Simulation summary

formula & symmetry & system & theory & remark & result \\
\hline
4H-SiC & P63mc & zinc dopant on a carbon site (Zn_{C}), 4H structure, defect on C_h with net charge +1 and 3 unpaired electrons, carrier scattering not included, 1e20 defects per cm³, mean over crystal directions & HSE06 (partly with r2SCAN force constants) + T-matrix and Boltzmann transport & the same calculation in r2SCAN missed its lab check on dopants that give free carriers; leaves out scattering by the defect's spin or reorientation; from a small supercell, whose images affect the defect strongly & lattice thermal conductivity at 300 K with defect scattering from the mass difference only 227 W/m·K \\
lutetium-doped wurtzite AlN (16.7% of cation sites) & - & single-domain (0001) epitaxial film, +2% biaxial strain, alloy modeled by one Al40Lu8N48 SQS & r2SCAN+rVV10 & - & clamped-ion piezoelectric stress constant e33 -0.35 C m⁻²; internal-strain part of the piezoelectric stress constant e33 2.68 C m⁻²; clamped-ion elastic stiffness constant c33 387 GPa \\
amorphous ternary oxide containing gallium and zinc in a mole ratio of 5 to 1 & - & O atom (bonded to 4 Ga; 3.96 Å from the defect) at an O vacancy holding one H (charge +1; as H on metal; the missing O was bonded to 2 Ga and 1 Zn; nearest metals Ga at 1.9 Å, Ga at 2.0 Å, Ga at 3.2 Å, Ga at 3.3 Å and Zn at 3.5 Å) & r2SCAN meta-GGA & not checked against measurements; a learned potential made the glass; without the cell's charged background, about 0.2 eV higher per unit of positive charge; with the core hole its sign may differ & ΔEB(O 1s, initial state) with respect to the pristine-film O average 0.46 eV; initial-state chemical shift of the O 1s XPS binding energy from the same atom's defect-free value 0.14 eV \\
aqueous equilibrium [WO3(OH)]⁻ + Cl⁻ + H2O + H⁺ ⇌ [WO2Cl(OH)2(H2O)]⁻ & - & - & ωB97M-V/SMD//B3LYP-D4 with 12 explicit outer waters & not checked against measurements, and ωB97M-V/SMD's mean absolute error on binding constants is 1.8 log units & log10(Keq) at T = 25 °C 1.2; standard reaction Gibbs energy at 25 °C -6.7 kJ mol⁻¹ \\
GaN:Mg (P6₃mc) with [Mg] = 9.2×10²⁰ cm⁻³ (2.08% of Ga sites) & - & non-SOC calculation, ordered array of neutral impurities, host at its undoped r2SCAN lattice constants & LAK on r2SCAN geometries & not checked against measurements & hole Fermi energy (Ev − EF) with the acceptors replaced by host atoms and their holes compensated by jellium 0.133 eV \\
Ga2PdY & Cmcm & r²SCAN geometry, a < c < b setting & HSE06 hybrid DFT & - & Sharvin conductance per unit area through the (111) plane 0.493 ×10¹⁵ S/m² \\
a free-standing (011) film of 8 cation layers cut from polar orthorhombic (Pca21) HfO2 & - & polar axis c, with 1 × (3 O replaced by 2 N) on each face per 37 Å² cell & r2SCAN+rVV10 & not checked against measurements & ⟨d_bond⟩ in cation layer 1 from the P+ face 2.066 Å; ⟨d_bond⟩ in cation layer 2 from the P+ face 2.158 Å; ⟨d_bond⟩ in cation layer 3 from the P+ face 2.137 Å; ⟨d_bond⟩ in cation layer 4 from the P+ face 2.116 Å; ⟨d_bond⟩ in cation layer 5 from the P+ face 2.118 Å; ⟨d_bond⟩ in cation layer 6 from the P+ face 2.136 Å \\
gaseous Hf(tBu)(OMe)3 & - & name: (tert-butyl)trimethoxohafnium & binary-encounter-Bethe (BEB) theory on Hartree-Fock orbitals with an ωB97M-V threshold & not checked against measurements; Hartree-Fock's electronic state may differ from DFT's & total EI cross section (50 eV) 25.5 Å²; total EI cross section (70 eV) 27.6 Å²; total EI cross section (100 eV) 27.3 Å²; total EI cross section (200 eV) 22.1 Å²; total EI cross section (500 eV) 13.2 Å²; total EI cross section (1000 eV) 8.07 Å² \\
a regular Si-O bond near the interface of amorphous SiO2 on amorphous InGaZnO4 & - & 0.1 Å into the amorphous InGaZnO4 from interface 2, total charge 0, reaction: Si-O + H2O → Si-OH + H-O & r2SCAN+rVV10 & one path at one site in one model; not checked against measurements & Ea (forward) 1.56 eV \\
gaseous WF6(PMe3)⁻ & - & doublet, in loosely held pieces, anion of: hexafluoro(trimethylphosphine)tungsten & ωB97X-D3(BJ) & - & Hirshfeld charge on W 0.70 e; lowest net atomic charge on F from Hirshfeld population analysis -0.29 e; most positive fluorine Hirshfeld atomic charge -0.24 e; Hirshfeld spin density on W 0.78; lowest Hirshfeld spin population (Nα − Nβ) on one F atom 0.02; max. Hirshfeld spin on any one F atom 0.06 \\
bare (0001) face of ruthenium & - & reaction Hf(OtBu)4 → C16H35HfO4* + H* (by C-H scission; Hf(OtBu)4 = tetrakis(tert-butoxo)hafnium) at a full inhibitor layer of (dimethylamino)trimethylsilane (bound by SiMe3(NMe2) → SiC5H14N* + ½ H2; 1.9 per nm²), less one molecule per cell,, simulation cell cross-section 1.57 nm² & r2SCAN+rVV10 & not checked against measurements; the inhibitors move aside, over an unknown barrier & reaction energy before product desorption, relative to the separated reactants -1.45 eV \\
bare (110) face of molybdenum & - & MoO2Cl2 adsorbed on a full inhibitor layer of isopropanol (bound by iPrOH → C3H7O* + ½ H2; 3.9 per nm²), less one molecule per cell,, simulation cell cross-section 1.54 nm² & transition-state theory on r2SCAN+rVV10 & not checked against measurements; the inhibitors move aside, over an unknown barrier; with estimated vibrations & Arrhenius Ea for molecular desorption at 400 °C 4.42 eV; log10(A_des / s⁻¹) for molecular desorption at 400 °C 18.2; common logarithm of k_des in s⁻¹ for the molecularly adsorbed species leaving intact at 250 °C -24.5; common logarithm of k_des in s⁻¹ for the molecularly adsorbed species leaving intact at 400 °C -14.9; common logarithm of k_des in s⁻¹ for the molecularly adsorbed species leaving intact at 550 °C -8.9 \\
bare TiN(111), ending in Ti & - & etch step XeF2(g) → F (on 3 Ti) + XeF (near the surface, with no covalent bond to it) (XeF2 breaking its Xe-F bond), 0.93 nm² cell & r2SCAN+rVV10 & not checked against measurements; its electronic state is in doubt; r2SCAN+rVV10's magnetism here may be an artefact & reaction energy relative to the separated reactants -5.50 eV \\
amorphous SiO2 with one OH group to six Si (modelled as Si36O75H6) & - & one H2O molecule, at one cell's lowest site, centred 2.35 Å from the nearest atom of the undisturbed glass, closest contact O to H 1.59 Å, at rest & r2SCAN+rVV10 & the glass is a bond-switching model & harmonic wavenumber ν̃ of the highest-frequency guest mode in a rigid glass matrix 3770 cm⁻¹; harmonic wavenumber ν̃ of the 2nd highest guest mode in a rigid glass matrix 3620 cm⁻¹; 3rd highest harmonic eigenfrequency of the guest with the glass immobilised 1610 cm⁻¹; ω_harm of the guest (4th highest mode, fixed host) 620 cm⁻¹; ω_harm of the guest (5th highest mode, fixed host) 500 cm⁻¹; ω_harm of the guest (6th highest mode, fixed host) 370 cm⁻¹ \\
InGaZnO4 in a low-density amorphous state at 5.53 g/cm³ & - & Ga atom (bonded to 4 O; 3.27 Å from the defect) at an O vacancy holding two H (charge 0; as two H on metals; the missing O was bonded to 2 In and 1 Zn; nearest metals In at 2.0 Å, Zn at 2.1 Å, In at 2.1 Å, Zn at 3.6 Å and Zn at 3.6 Å) & r2SCAN meta-GGA & such values missed their lab check; a learned potential made the glass & NQCC C_Q for Ga-71 -21.0 MHz; quadrupolar asymmetry parameter ηQ 0.89 \\
free pair of neutral carbon and arsenic atoms & - & lowest-lying state found, taken as positive with the positive pole at As & scalar-relativistic r2SCAN & - & net electric dipole at a pair distance of 0.125 Å 2.29 D; net electric dipole at a pair distance of 0.15 Å 1.92 D; net electric dipole at a pair distance of 0.2 Å 1.07 D; net electric dipole at a pair distance of 0.25 Å 0.63 D; net electric dipole at a pair distance of 0.3 Å 0.35 D; net electric dipole at a pair distance of 0.35 Å -3.07 D \\